DFT results

With DFT-PBEsol, we obtain for the (010) face of rubidium potassium tin antimonide (RbK2SnSb3) (Cm) (10.8 Å thick film) an electron work function of 3.1 eV.